Calculated properties

At the r²SCAN-D4//ωB97X-D3(BJ) level, the gas-phase dissociative electron attachment e⁻ + Ir(CO)(NH3) → Ir(NH3)⁻ (as loosely held pieces) + CO (remark: not checked against measurements) shows a minimum energy thermochemically required for the reaction at 0 K of 3.01 eV.
At the LAK on r²SCAN geometries level, an O atom (bonded to 2 In and 1 Ga; 2.39 Å from the defect) at an O vacancy holding one H (charge -1; as H on metal; the missing O was bonded to 2 Ga and 1 Zn; nearest metals Zn at 1.6 Å, Ga at 1.8 Å, Ga at 1.9 Å, Zn at 3.2 Å and In at 3.3 Å) in InGaZnO4 (amorphous) (remark: such values missed their lab check; a learned potential made the glass; it may ionize in a larger cell; metals trap two of the electrons, and in HSE06 such forms are almost never as stable as charge +1) shows a ¹⁷O C_Q of 5.96 MHz.
At the PBE0-D3(BJ) level, the gas-phase reaction SiH2Me2 + NH3 → SiHMe2(NH2) + H2 (remark: not checked against measurements; the barrier from the reactants' complex may be much higher) shows a ΔH^‡ at 298 K for one step, referenced to isolated reactants of 152.6 kJ/mol and an activation entropy at 298 K and 1 bar for a single step, relative to separated reactants of -141 J/(mol K).
At the RPBE level, BH3 on θ = 0.25 ML O (fcc hollows, 2×2) on Ir(111) (coverage 0.98 per nm², reacted: split into B (on Ir and O), 2 × H (on Ir) and OH (with O from the surface, unbound), 3 B-H bonds opened) (remark: not checked against measurements; counts from the monomer, though the vapour can be largely dimers; other products may be lower) shows an E_ads for reactive adsorption from the gas phase (negative if exothermic) of -4.05 eV.
According to r²SCAN on r²SCAN+rVV10 geometries, the 2-cation-layer free-standing (111) slab of cubic P-43m HfO2 (without adsorbed species) (remark: not checked against measurements; the film left that phase as it relaxed, and what it became depends on the search) has a surface excess energy per unit area relative to the parent crystal, averaged over both sides of 1.180 J m⁻², a relative energy ΔE referenced to monoclinic P21/c bulk of 993.6 meV per cation and an absolute difference in E_vac between the top and bottom surfaces of 0.00 eV.
At the DFT (r2SCAN) level, H diffusing interstitially in W (tungsten) in #223 (at the highest-energy saddle point for 3D diffusion, H coordinated by 3 W) (remark: rough, from a coarse k-mesh) shows a defect relaxation volume of 2.6 Å3.
At the HSE06-D3(BJ)//r²SCAN+rVV10 level, the etch step (*O)3Si(OH) + HF(g) + HF(g) → (*O)2SiF(OH) + *OH + HF(g) (HF breaking the Si-O back bond, with a second HF as the proton's relay) on amorphous SiO2 terminated with free OH groups at 1.4 per nm² (at the silicon atom originally bound to oxygen at 1.62, 1.63, 1.65 and 1.66 Å, with the 1.66 Å bond being cleaved, 1.45 nm² slab model) (remark: r2SCAN+rVV10 missed its lab check on barriers; a higher saddle may lie on the way; one patch of a glass that a learned potential made; one site of one small amorphous model; the surface is metastable, as it has a lower form) shows an ETS (relative to separated reactants) of -0.22 eV and an Ea,rev (from adsorbed products) of 2.25 eV.
According to r²SCAN-D4//ωB97X-D3(BJ), the gas-phase dissociation CF3CH=CF2 → CF3CCF2 + H (parent molecule: 1,1,3,3,3-pentafluoropropene) (remark: not checked against measurements) has a BDE(0 K) of 4.82 eV.
According to hybrid DFT (HSE06), oxygen-vacancy–nitrogen complex near the interface of an amorphous Al2O3 film on amorphous SiO2 (0.6 Å from interface 1 on the amorphous Al2O3 side) (remark: one site in one model; a lower structure may be missing; an unsure charge correction; not checked against measurements) has a binding energy of N relative to a free N atom (positive if bound), charge state +2 before and after binding of 2.54 eV and an E_bind of N (isolated-atom reference, positive = stable against loss of the atom), EF at the amorphous Al2O3 VBM of 2.54 eV.
According to rev-vdW-DF2, SiI(CH3)3* → SiI(CH3)2* + CH3* on Mo(110) (remark: this method missed its lab check; the path may rise further; only an estimate, as no saddle converged; further bonds break past the saddle; the top lies below the separated reactants or products) has an activation barrier relative to the adsorbed reactant of 0.34 eV and a transition-state level on the energy profile, with the gas-phase reactant as zero of -0.80 eV.
At the ωB97M-V//ωB97X-D3(BJ) level, the O⁻ + HfBr dissociation channel of isolated HfOBr⁻ (remark: not checked against measurements) shows a 0 K dissociation energy of 7.92 eV.
According to DFT (r2SCAN), N_O-H complex near the a-HfO2/a-InGaZn4O7 interface (2.7 Å from interface 1 on the amorphous InGaZn4O7 side) (remark: one site in one model; a metastable level in HSE06; the glass itself may hold the carrier; the passivant doesn't stay bonded at the defect; includes a wider rearrangement of the stack; its depth differs with its charge; the same calculation in HSE06 missed its lab check) has an Et − Ev (+4/+3), a-InGaZn4O7 of 1.13 eV, an Et − Ev (+3/+2), a-InGaZn4O7 of 1.30 eV and an Et − Ev (+2/+1), a-InGaZn4O7 of 0.03 eV.
At the ωB97M-V//ωB97X-D3(BJ) level, the gas-phase dissociative ionization e⁻ + HfHCl2 → HfHCl + Cl⁺ + 2 e⁻ (remark: not checked against measurements; spin-contaminated) shows a minimum energy thermochemically required for the reaction at 0 K of 18.29 eV.
According to B2GP-PLYP-D3(BJ)//ωB97X-D3(BJ), the gas-phase dissociative electron attachment e⁻ + Ir(hfac)(C2H4) → Ir(hfac)⁻ + C2H4 (hfac: hexafluoroacetylacetonato) (remark: not checked against measurements) has a minimum energy thermochemically required for the reaction at 0 K of 1.08 eV.
According to HSE06 on r²SCAN geometries, Ge (Fd-3m) substitutionally doped with 1.4×10²¹ cm⁻³ As (3.12 at.%) (non-SOC calculation, ordered array of neutral impurities, host at its undoped r2SCAN lattice constants, conduction band edge defined at L) (remark: not checked against measurements) has a doped-to-undoped band velocity ratio at the Fermi surface, corrected for supercell band folding of 1, an unfolded spectral weight at the Fermi level of 86 %, a fraction of the band's weight on arsenic at the Fermi surface of 7.5 % and a replaced-atom character of the undoped band at the Fermi surface of 3.1 %.
According to DFT (r2SCAN), an In atom (with a share of the trapped electrons; neighbours O at 2.10, 2.15, 2.19 and 2.31 Å; nearest metal In at 2.80 Å; 2.64 Å from the defect) at interstitial H (charge -1; as a hydroxyl; nearest metals Ga at 2.4 Å, In at 2.6 Å, Zn at 2.9 Å, Ga at 3.1 Å and Ga at 3.3 Å) in amorphous In-Ga-Zn oxide (In:Ga:Zn = 1:1:2) (remark: a learned potential made the glass; metals trap two of the electrons, and in HSE06 such forms are almost never as stable as charge +1; includes a lasting rearrangement of the glass) has a change in atomic-sphere s occupancy Δns (same atom, with the defect minus without) of 0.12.
At the transition-state theory on optB88-vdW//r²SCAN+rVV10 level, the reaction Zr(NMe2)4 → Zr(NMe2)3* + NMe2* (Zr(NMe2)4 = tetrakis(dimethylamido)zirconium) on Ru(0001) (clean surface) (1.01 nm² supercell, gas pressure 10 Pa) (remark: r2SCAN+rVV10 missed its lab check on sticking probabilities; crowded by its periodic images; the product can fall back, so it assumes a further step that takes 1 s; with estimated vibrations) shows a log10 of the site-normalised net rate (s⁻¹) at 150 °C, parallel reactions not considered of 1.2, a log10 of the site-normalised net rate (s⁻¹) at 250 °C, parallel reactions not considered of 1.0, a log10 of the site-normalised net rate (s⁻¹) at 350 °C, parallel reactions not considered of 0.8 and a log10 of the site-normalised net rate (s⁻¹) at 450 °C, parallel reactions not considered of 0.7.
According to scalar-relativistic MP2, a single gas-phase pair of neutral Fe and Ag atoms (lowest potential curve found, separated-atom asymptote set to zero) (remark: not checked against measurements; less sure, as one determinant describes the pair poorly) has an energy relative to the separated atoms at R = 1.4 Å of 22.44 eV, an energy relative to the separated atoms at R = 2 Å of -0.101 eV and an energy relative to the separated atoms at R = 2.2 Å of -1.153 eV.
According to DD-PBE0 + transition-state theory with r²SCAN prefactors, H_i defect in amorphous In-Ga oxide, cation ratio In:Ga = 3:1 (N = 180 atoms, sample 6) (remark: a learned potential made the glass; the activation energy is too high, to judge by measurements) has a log10 D (cm²/s) at 100 °C, q = +1 of -15.1, a log10 D (cm²/s) at 200 °C, q = +1 of -12.5, a log10 D (cm²/s) at 300 °C, q = +1 of -10.8 and a log10 D (cm²/s) at 400 °C, q = +1 of -9.6.
At the r²SCAN+rVV10 level, disilazane adsorbed on hydroxylated α-Al2O3(0001), with 15.3 bridging OH per nm² (coverage 0.73 per nm², intact) (remark: not checked against measurements) shows an adsorption energy, negative when adsorption is favourable of -0.78 eV.
At the rev-vdW-DF2//r²SCAN+rVV10 level, the reaction Sc* + 3 F* + 2 Si(CH3)3(OCH3)(g) → Sc vacancy + ScF(OCH3)2(g) + 2 SiF(CH3)3(g) at a top Sc atom (originally bonded to 5 F) on ScF3(100) (5-fold-coordinated site) (lateral cell area of 1.62 nm²) (remark: r2SCAN+rVV10 missed its lab check on which materials etch; the vacancy's form may be peculiar to r2SCAN+rVV10) shows a ΔE_rxn per atom removed (overall reaction) of 5.02 eV.
According to HISS, O vacancy in the vicinity of the a-InGaZnO4/a-SiO2 interface (5.3 Å from interface 2 in a-InGaZnO4, coordinated by 2 In and 2 Zn) (remark: one site in one model; shallow levels aren't counted; a lower structure may be missing) has a q for E_VBM ≤ EF ≤ E_CBM in a-InGaZnO4 of 2 e.
According to PBEsol (partly with r²SCAN force constants) + T-matrix and Boltzmann transport, a Cd atom occupying a C lattice site (Cd_C) in 3C-silicon carbide (q = +4, defect density 1×10²⁰ cm⁻³, without phonon-carrier scattering) (remark: the same calculation in r2SCAN missed its lab check on dopants that give free carriers; from a small supercell, whose images affect the defect strongly) has a phonon thermal conductivity at 300 K with the defect's mass mismatch but unchanged force constants of 183 W m⁻¹ K⁻¹.
According to scalar-relativistic r²SCAN, an isolated pair of neutral F and Se atoms (lowest electronic state found, classical scattering by the repulsive part of the potential, F striking Se at rest, by laboratory energy) (remark: not checked against measurements) has a Sn at 124 eV of 99.9 eV Å², a Sn at 372 eV of 184 eV Å², a Sn at 1241 eV of 292 eV Å² and a Sn at 3722 eV of 395 eV Å².
According to transition-state theory on optB88-vdW//r²SCAN+rVV10, bis(ethylcyclopentadienyl)ruthenium adsorbed on a full inhibitor layer of butylphosphonic acid (bound by BuPO3H2 + OH* → PC4H10O3* + H2O; 4.5 per nm²) on hydroxylated m-ZrO2(-111) with 4.5 bridging OH/nm² (1.33 nm² supercell, gas pressure 10 Pa) (remark: not checked against measurements; the reference layer relaxed to a lower form; with estimated vibrations) has a common logarithm of the fraction of sites occupied by the intact molecule at equilibrium at 250 °C, disregarding reactions of -4.7.
According to harmonic transition-state theory on r²SCAN+rVV10//rev-vdW-DF2, SiF2N(CH3)2_ads → SiFN(CH3)2_ads + F_ads on silicon-terminated NbSi2(10-12) (remark: the same calculation in rev-vdW-DF2 missed its lab check on barriers) has a base-10 logarithm of the forward reaction rate constant in s⁻¹ at 200 °C of -0.2, a base-10 logarithm of the forward reaction rate constant in s⁻¹ at 300 °C of 2.1, a base-10 logarithm of the forward reaction rate constant in s⁻¹ at 400 °C of 3.7 and a log10 of the reverse reaction rate per site in s⁻¹ at unit coverages and 300 °C of 6.4.
According to HSE06 + transition-state theory with a kT/h prefactor, a near-interfacial Si DB (back bonds to 2 O and 1 Si) in the SiO2/Si0.75Ge0.25(110) structure with Si0.75Ge0.25 constrained in-plane to the Si lattice (1.4 Å into the amorphous SiO2 from interface 1, total charge -1, reaction: Si-H + H in a bond of the channel → bare Si + H2) (remark: one path at one site in one model; the bonds that change differ from those named; the products have a lower arrangement; this method missed its lab check) has a zero-point-corrected log10 of the reverse reaction rate in s⁻¹ at 125 °C of 6.0 and a zero-point-corrected log10 of the reverse reaction rate in s⁻¹ at 400 °C of 9.0.
At the ωB97M-V//ωB97X-D3(BJ) level, the gas-phase protolysis Zn(CH3)2 + HCl → Zn(CH3)Cl + CH4 shows an Eckart κ(T) for the highest transition state at T = 100 °C of 1.9, an Eckart κ(T) for the highest transition state at T = 200 °C of 1.5, an Eckart κ(T) for the highest transition state at T = 300 °C of 1.3 and an Eckart κ(T) for the highest transition state at T = 400 °C of 1.2.
According to rev-vdW-DF2, the H2O* + Cl* → HCl* + OH* step on the (100) surface of CoSi with mixed Co/Si termination (remark: not checked against measurements) has an energy change of the surface reaction, each species adsorbed on its own of 0.53 eV.
According to r²SCAN+rVV10, one He atom in amorphous phase of Si2N2O (static, min.-energy site, 1 cell, d(center–nearest atom) = 2.58 Å in pristine glass, min. contact d(He···O) = 2.60 Å) (remark: a learned potential made the glass) has a He Bader charge of -0.02 e, a Δr_max of the host atoms of 0.03 Å and a strain energy E_strain of the host glass of 0.00 eV.
According to harmonic transition-state theory on r²SCAN+rVV10//rev-vdW-DF2, the dissociation step Al(CH3CH(CH2)CH3)3Br(ad) → Al(CH3CH(CH2)CH3)3(ad) + Br(ad) on the Al-terminated γ-TiAl(110) slab (remark: the same calculation in rev-vdW-DF2 missed its lab check on barriers; only an estimate, as no saddle converged; the slab's lower magnetic state isn't used) has a base-10 logarithm of the forward reaction rate constant in s⁻¹ at 200 °C of 8.4, a base-10 logarithm of the forward reaction rate constant in s⁻¹ at 300 °C of 9.3, a base-10 logarithm of the forward reaction rate constant in s⁻¹ at 400 °C of 9.9 and a log10 of the reverse reaction rate per site in s⁻¹ at unit coverages and 300 °C of 10.1.
At the rev-vdW-DF2 level, Mo in place of one Ti atom 1.8 Å below the Si-terminated C54-TiSi2(111) surface (axes a < b < c) (remark: this method missed its lab check on pure metals; the clean surface is partly reconstructed) shows a ΔE_sub (Mo from Mo(s), Ti to Ti(s)) of 0.74 eV and a segregation energy E_seg with respect to the same type of site at a depth of 4.7 Å (negative if this site is favoured) of 0.35 eV.